First-principles data

compound	space group	system	theory	remark	result
monoclinic RhSrBaO3	C2/m	-	hybrid DFT (HSE06)	-	average DOS within approximately ±0.4 eV of the Fermi level 0.255 states/eV per atom
cubic Zn2Ti3O	P4_132	Ga_Zn center, 1 in 8	r²SCAN+rVV10	-	average DOS within approximately ±0.4 eV of the Fermi level 0.777 states/eV per atom
hexagonal Al4MgSr	P6/mmm	-	MS2	-	average DOS within approximately ±0.4 eV of the Fermi level 0.456 states/eV per atom
Al3B4N6As	R3m	Ge substituting for B (site 1 of 4), 25% Ge	hybrid DFT (HSE06)	-	average DOS within approximately ±0.4 eV of the Fermi level 0.125 states/eV per atom
Nb8N	P42/mnm	Ta substituting for Nb (14-fold site), 1 in 32	r²SCAN+SOC	-	average DOS within approximately ±0.4 eV of the Fermi level 0.865 states/eV per atom
tetragonal AgNiCa2C	P4/mmm	neutral V_Ag center, 30-atom cell	DFT (LDA)	-	average DOS within approximately ±0.4 eV of the Fermi level 0.423 states/eV per atom
tetragonal AlFe8	I4/mmm	Co_Fe center (next to 1 Al and 13 Fe), 1 in 24	r²SCAN+rVV10	-	average DOS within approximately ±0.4 eV of the Fermi level 0.678 states/eV per atom; spin polarisation of the electronic states near the Fermi level -48.18 %; net spin magnetic moment per cell 60.2 μ_B; maximum spin magnetic moment on a single atom 2.775 μ_B
trigonal Nb2TaCN2	P3m1	-	r²SCAN-L	-	average DOS within approximately ±0.4 eV of the Fermi level 0.320 states/eV per atom
RhNb2S6	-	neutral V_S center (site 1 of 3) in a sheet, 45-atom cell	r²SCAN+SOC	-	average DOS within approximately ±0.4 eV of the Fermi level 0.253 states/eV per atom
Zr4BTe4	C2/m	-	DFT-PBEsol	-	average DOS within approximately ±0.4 eV of the Fermi level 0.372 states/eV per atom
hexagonal CuPdCa2P2	P-6m2	-	r²SCAN+SOC	-	average DOS within approximately ±0.4 eV of the Fermi level 0.298 states/eV per atom
Ca2Ir3RhP4	C222	-	HSE12s	-	average DOS within approximately ±0.4 eV of the Fermi level 0.288 states/eV per atom
orthorhombic Cu9Ni3Pt4	Amm2	neutral V_Pt center (next to 10 Cu and 2 Ni), 32-atom cell	AM05	-	average DOS within approximately ±0.4 eV of the Fermi level 0.957 states/eV per atom; spin polarisation of the electronic states near the Fermi level -18.03 %; net spin magnetic moment per cell 2.355 μ_B; maximum spin magnetic moment on a single atom 0.369 μ_B
monoclinic CrTi5N6	C2/m	W_Ti center (site 3 of 3), 1 in 15	MS-B86bl	not the ground state	average DOS within approximately ±0.4 eV of the Fermi level 0.381 states/eV per atom; spin polarisation of the electronic states near the Fermi level -5.36 %; net spin magnetic moment per cell 6.852 μ_B; maximum spin magnetic moment on a single atom 2.350 μ_B
C49 TiSi2	Cmcm	Ga substituting for Si (12-fold site), 1 in 36	hybrid DFT (HSE06)	-	average DOS within approximately ±0.4 eV of the Fermi level 0.211 states/eV per atom
rhombohedral SnIn3Au3	R-3	Si_Sn center, 1 in 4	BEEF-vdW	-	average DOS within approximately ±0.4 eV of the Fermi level 0.389 states/eV per atom
monoclinic ordered Hf0.5Ti0.5TaO4	Cm	neutral V_Ta center (site 1 of 2), 36-atom cell	DFT (r2SCAN)	-	average DOS within approximately ±0.4 eV of the Fermi level 0.152 states/eV per atom
tetragonal Pt3CoFe2	P4/mmm	-	WC	-	average DOS within approximately ±0.4 eV of the Fermi level 0.936 states/eV per atom; spin polarisation of the electronic states near the Fermi level -45.04 %; maximum spin magnetic moment on a single atom 2.913 μ_B
cubic Co2Pu	Fd-3m	-	mBEEF	doubtful	average DOS within approximately ±0.4 eV of the Fermi level 1.923 states/eV per atom; spin polarisation of the electronic states near the Fermi level 83.76 %; maximum spin magnetic moment on a single atom 5.489 μ_B
A15 AuTa3	-	Lu_Au center, 1 in 8	DFT (r2SCAN)	-	average DOS within approximately ±0.4 eV of the Fermi level 1.012 states/eV per atom
Ba3Ca	Fm-3m	neutral Ba vacancy (next to 4 Ba and 4 Ca), 32-atom cell	DFT (r2SCAN)	-	average DOS within approximately ±0.4 eV of the Fermi level 1.504 states/eV per atom
D0c AlPt3	-	Ni_Al center, 25% Ni	DFT (r2SCAN)	-	average DOS within approximately ±0.4 eV of the Fermi level 0.781 states/eV per atom; spin polarisation of the electronic states near the Fermi level -15.77 %; maximum spin magnetic moment on a single atom 1.181 μ_B
HfZr3NbN5	I4mm	-	HISS	doubtful	average DOS within approximately ±0.4 eV of the Fermi level 0.282 states/eV per atom
monoclinic Al5Ga3N7As	Cm	neutral Li_i center, 32-atom cell	rev-vdW-DF2	doubtful: the cell may not be fully relaxed	average DOS within approximately ±0.4 eV of the Fermi level 0.100 states/eV per atom